amorphous Si2N2O with 1.7 NH2, 3.4 OH and 3.4 NH per nm², etch step (*N)(*O)2Si(NH2) + HCl(g) → (*N)(*O)2SiCl + NH3(g) (HCl replacing NH2), at the Si that starts bonded to O at 1.63, O at 1.64, N at 1.71 and N at 1.72 Å, whose 1.71 Å bond breaks, 1.18 nm² cell; r2SCAN+rVV10 (remark: this method missed its lab check on barriers; a higher saddle may lie on the way; its edge-sharing tetrahedra may be unusually reactive; one patch of a glass that a learned potential made; one site of one small amorphous model; the saddle covers only a later part of the step; the saddle covers only part of the step; the surface is metastable, as it has a lower form); ΔE‡_rev (adsorbed products → TS): 0.79 eV
zinc blende ZnSe, defect pair of Li on the Zn site and N on the Se site, charge -1, C3v symmetry, local vibrational mode: the 2nd highest of 3, shared by the defect's N and Li, 2-fold degenerate; DFT (r2SCAN) (remark: the cell may be too small); isotopic shift in harmonic frequency on replacing the defect's ¹⁴N with ¹⁵N: -4.4 cm-1; harmonic isotope shift for ⁷Li → ⁶Li substitution at the defect Li site: 13.0 cm-1
wurtzite AlN in P63mc, no. 186, defect pair of Mg on the Al site and Zr on the Al site, charge -1, spin 1/2, about Cs symmetry, nucleus: Zr with 5 N at 1.99 to 2.73 Å, part of the defect and with the most spin; hybrid DFT (HSE06) (remark: hardly checked against measurements for such a metal; much of the isotropic part may be the PAW potential's error; the isotropic part is numerically unsure by about 3 MHz; the orbital term is left out, and may be large; the isotropic part lacks core polarization); isotropic hyperfine parameter a for zirconium-91: 92.1 MHz
H_i near the interface of In0.5Ga0.5P grown pseudomorphically on GaAs(001), depth 4.2 Å in GaAs from interface 1, 1 As + 1 Ga neighbours for q = +1, 1 Ga for q = -1; hybrid DFT (HSE06) (remark: one site in one model); total spin moment in charge state 0: 1 μ_B; nearest-neighbor distance of the H atom, to Ga, charge state 0: 1.675 angstrom; IAO-based partial atomic charge on H at total charge 0: -0.07 e; largest atomic Hirshfeld spin population, on As, charge state 0: 0.33 μ_B
MgZn3Se4 in P-43m, no. 215, B on the Se site, ordered alloy; G₀W₀@r2SCAN + r2SCAN relaxation energies (remark: may be too deep; the host's gap may be too narrow; not converged with the cell's size; not checked against measurements); (-/2-) thermodynamic transition level above the valence band edge: 2.50 eV
cubic SrTiO3 in Pm-3m, no. 221, Y on the Ti site; DD-RSH-CAM; off-center displacement of Y (charge state +1): 0.10 angstrom
Si_2O≡Si• dangling bond with added OH, near the HfSiO4/Si(001) interface, interface 2 (lower Si(001) face in contact with HfSiO4), 0.6 Å into the Si; HISS (remark: one site in one model; the site was built around H, so may be tight; a lower structure may be missing; not checked against measurements); binding energy (positive if bound) relative to a free OH radical, charge 0 before and after: 4.97 eV; OH removal energy to a free OH radical with EF at the silicon valence-band maximum: 4.49 eV; OH-radical binding energy, positive if bound, Fermi level at the gap center of Si: 4.97 eV; Eb relative to an isolated OH radical (positive if bound), EF at the conduction-band minimum of Si: 4.97 eV
Cu_Al at the Σ5(210)[001] STGB in RuAl (CsCl structure), solute coverage 0.84 atoms/nm²; RPBE (remark: not checked against measurements); E_seg (best site, relative to the matching site in bulk RuAl, negative if bound): -0.54 eV